First-principles data

Crystal  Space group  Method  CaMgGe–CaMgSi mixing energy (P4/nmm endmembers as reference) [meV per atom]
orthorhombic Ca2Mg2SiGe  #74  r2SCAN  -0.057